crystal; case; theory; remark; result
near-interface O_i at the Al0.25Ga0.75N(0001)/Al2O3 interface; 3.8 Å into the amorphous Al2O3 from interface 1, the Ga face, (0001), of Al0.25Ga0.75N against Al2O3, bonded to 2 Al + 1 O at charge 0, bonded to 3 Al at charge -2; HSE; "one site in one model; this method missed its lab check"; isotropic O-17 hyperfine coupling of the atom with the most spin (charge state -1) -59.7 MHz
(V_O + N) near the interface of β-Ga2O3(-201) with overlying amorphous SiO2; 1.0 Å into the β-Ga2O3 from interface 1; HSE; "one site in one model; this method missed its lab check"; isotropic O-17 hyperfine coupling of the atom with the most spin (charge state +3) -39.4 MHz
O vacancy with 2 Al occupying the place of 2 neighboring Hf in the interfacial region of amorphous HfO2 on amorphous InGaZnO4; 5.7 Å into the amorphous HfO2 from interface 1; HSE; "one site in one model; the defect moves or rebonds away from this site; this method missed its lab check"; isotropic O-17 hyperfine coupling of the atom with the most spin (charge state +1) -41.3 MHz
interstitial O near SiO2-covered polar faces of Al0.25Ga0.75N; 0.3 Å into the amorphous SiO2 from interface 2, the N face, (000-1), of Al0.25Ga0.75N against SiO2, bonded to 1 Ga + 1 O + 1 Si at charge +2, bonded to 1 Ga + 1 Si at charge -2; HSE; "one site in one model; the defect moves or rebonds away from this site; this method missed its lab check"; isotropic O-17 hyperfine coupling of the atom with the most spin (charge state +1) -66.0 MHz
interstitial O near the a-HfO2/a-InGa3Zn2O8 interface; 3.1 Å into the amorphous HfO2 from interface 1, bonded to 1 Hf + 2 O at charge +2, bonded to 4 Hf at charge -2; HSE; "one site in one model; the defect moves or rebonds away from this site; this method missed its lab check"; isotropic O-17 hyperfine coupling of the atom with the most spin (charge state +1) -53.8 MHz
an In vacancy with added 3 H near the interface of amorphous HfO2 on amorphous In2O3; 3.0 Å into the amorphous In2O3 from interface 1; HSE; "one site in one model; this method missed its lab check"; isotropic O-17 hyperfine coupling of the atom with the most spin (charge state +1) -35.4 MHz
interstitial O near the a-Al2O3/a-InGaZnO4 interface; 4.1 Å into the amorphous InGaZnO4 from interface 2, bonded to 1 Ga + 1 O + 1 Zn at charge 0, bonded to 1 Al + 2 In + 1 Zn at charge -2; HSE; "one site in one model; its depth differs with its charge; this method missed its lab check"; isotropic O-17 hyperfine coupling of the atom with the most spin (charge state -1) -41.1 MHz
interstitial O near the interface of monoclinic ZrO2(001) on amorphous SiO2; 2.4 Å into the monoclinic ZrO2 from interface 1, bonded to 1 O at charge +2, bonded to 1 Si + 1 Zr at charge -2; HSE; "one site in one model; the defect moves or rebonds away from this site; its depth differs with its charge; this method missed its lab check"; isotropic O-17 hyperfine coupling of the atom with the most spin (charge state +2) -40.7 MHz
interstitial O near the a-HfO2/a-In3GaZn2O8 interface; 5.4 Å into the amorphous In3GaZn2O8 from interface 2, bonded to 2 O at charge +2, bonded to 2 In + 1 Zn at charge -2; HSE; "one site in one model; its depth differs with its charge; this method missed its lab check"; isotropic O-17 hyperfine coupling of the atom with the most spin (charge state +1) -50.6 MHz